| Crystal | Case | Method | Remark | Result |
|---|---|---|---|---|
| the aqueous cleavage of the Ga-P bond of Ga(OH)2(H2O)-PH2 (a cluster model of GaP) by H3PO4 | 6 further explicit waters, etchant at 1 mol/L, a path on which the metal first binds the new group | PBE0-D3(BJ)/SMD//B3LYP-D4 | this method missed its lab check; the metal has fewer neighbors than in many solids, so may react far more easily than its film; the metal may hold too few waters; ωB97M-V's barriers on metals are below measured ones | largest free energy barrier at 25 °C measured from the reactants or any preceding minimum 55.8 kJ mol⁻¹; common logarithm of the transition-state theory (TST) rate per bond per second in 1 molar etchant at 25 °C 3.0 |
| hydrolysis of the Si–C bond of Si(OH)₃-CH₃ (a low-k organosilicate cluster model) in aqueous solution | microsolvated by 2 additional waters, in pure water, direct adduct-free channel | LC-ωPBE-D3(BJ)/SMD//B3LYP-D4 | this method missed its lab check | largest free energy barrier at 25 °C measured from the reactants or any preceding minimum 216.2 kJ mol⁻¹; log10(k_Eyring/s⁻¹) per bond at 25 °C in pure water -25.1 |